According to r2SCAN meta-GGA, In2RuO6 [P-31m] has a ΔE<sub>f</sub> of -1.3 eV/atom.

According to r2SCAN meta-GGA, Ba3IrO6 [C2/m] has a ΔE<sub>f</sub> of -2.2 eV/atom.

At the r2SCAN meta-GGA level, potassium oxide (K<sub>2</sub>O) [P6<sub>3</sub>/mmc, No. 194] shows a ΔE<sub>f</sub> of -1.1 eV/atom. Measurements on K2O (anti-fluorite, Fm-3m) find a formation enthalpy of -86.4 kcal/mol (298 K).

At the r²SCAN+U level, O<sub>12</sub>Ti<sub>2</sub>V<sub>9</sub> [C2, No. 5] shows a ΔE<sub>f</sub> of -2.3 eV/atom.

At the r²SCAN+rVV10 level, MnTe<sub>3</sub>Y [C2/m, No. 12] shows a ΔE<sub>f</sub> of -1.0 eV/atom.

According to r²SCAN+rVV10, Al2ZrS5 [C2/m] has a ΔE<sub>f</sub> of -1.4 eV/atom.

According to r2SCAN meta-GGA, Ca<sub>2</sub>Co<sub>12</sub>P<sub>7</sub> [P-6, No. 174] has a ΔE<sub>f</sub> of -0.6 eV/atom.

According to r2SCAN meta-GGA, YMgScZrO6 [R3] has a ΔE<sub>f</sub> of -3.6 eV/atom.

According to r2SCAN meta-GGA, LiN<sub>2</sub>Sb [I-42d, No. 122] has a ΔE<sub>f</sub> of -0.1 eV/atom.

At the DFT (PBEsol) level, CFe<sub>3</sub>Ti [Pm-3m, No. 221] shows a ΔE<sub>f</sub> of -0.3 eV/atom.

At the r²SCAN+U level, InLaNiO<sub>6</sub>Ru [P-1, No. 2] shows a ΔE<sub>f</sub> of -2.1 eV/atom.

According to r2SCAN meta-GGA, Si10B11 [P-1] (no spin) has a ΔE<sub>f</sub> of 0.1 eV/atom.

At the r2SCAN meta-GGA level, Cr<sub>3</sub>Tb<sub>3</sub>Te<sub>4</sub> [P4mm, No. 99] shows a ΔE<sub>f</sub> of -0.8 eV/atom.

At the r2SCAN meta-GGA level, Nb<sub>4</sub>O<sub>15</sub>Tc<sub>2</sub> [C2/c, No. 15] (spin polarization neglected) shows a ΔE<sub>f</sub> of -2.4 eV/atom.

At the r²SCAN+U+rVV10 level, AgF<sub>2</sub>MnO<sub>4</sub>Sb [P-1, No. 2] shows a ΔE<sub>f</sub> of -1.7 eV/atom.

At the r2SCAN meta-GGA level, LiO<sub>6</sub>PaU [C2/m, No. 12] shows a ΔE<sub>f</sub> of -3.3 eV/atom.

According to r2SCAN meta-GGA, S<sub>8</sub>V<sub>4</sub>Zn [F-43m, No. 216] has a ΔE<sub>f</sub> of -1.1 eV/atom.

At the r2SCAN meta-GGA level, Ta2Mn3Co [P63/mmc] shows a ΔE<sub>f</sub> of -0.1 eV/atom.

According to r²SCAN+U, GeMnO<sub>5</sub>Sr [P2<sub>1</sub>2<sub>1</sub>2<sub>1</sub>, No. 19] has a ΔE<sub>f</sub> of -2.3 eV/atom.

According to r²SCAN+rVV10, Al<sub>2</sub>GaMoTe<sub>6</sub> [C2/m, No. 12] has a ΔE<sub>f</sub> of -0.3 eV/atom.

At the r²SCAN+U level, Ni<sub>2</sub>O<sub>5</sub>Si [P-6m2, No. 187] shows a ΔE<sub>f</sub> of -1.6 eV/atom.

According to r2SCAN meta-GGA, HfNNi<sub>2</sub> [I4/mmm, No. 139] has a ΔE<sub>f</sub> of -0.7 eV/atom.

At the r2SCAN meta-GGA level, SrZnAl2S5 [P21] shows a ΔE<sub>f</sub> of -1.4 eV/atom.

According to r2SCAN meta-GGA, iron monoaluminide (FeAl) [P4/mmm, No. 123] has a ΔE<sub>f</sub> of -0.3 eV/atom. Measurements on FeAl (Pm-3m) find a formation enthalpy of -51.1 kJ/mol, or -0.265 eV/atom (298 K).

At the r2SCAN meta-GGA level, MoNaO<sub>6</sub>Re<sub>2</sub> [P-1, No. 2] shows a ΔE<sub>f</sub> of -1.8 eV/atom.

At the r2SCAN meta-GGA level, YMgCo4 [F-43m] shows a ΔE<sub>f</sub> of -0.1 eV/atom.

According to r2SCAN meta-GGA, MoO<sub>6</sub>YZn<sub>2</sub> [P-1, No. 2] has a ΔE<sub>f</sub> of -2.3 eV/atom.

According to r2SCAN meta-GGA, zircon-type yttrium arsenate has a ΔE<sub>f</sub> of -2.6 eV/atom.

According to r²SCAN+rVV10, C<sub>2</sub>O<sub>5</sub>Rh [P3, No. 143] has a ΔE<sub>f</sub> of -1.2 eV/atom.

According to r²SCAN+rVV10, AlCoBi2O6 [R3] has a ΔE<sub>f</sub> of -1.8 eV/atom.

According to r2SCAN meta-GGA, B<sub>26</sub>P<sub>3</sub> [P-1, No. 2] has a ΔE<sub>f</sub> of -0.2 eV/atom.

According to r²SCAN+rVV10, Au<sub>5</sub>CuSe<sub>3</sub> [P1, No. 1] has a ΔE<sub>f</sub> of -0.1 eV/atom.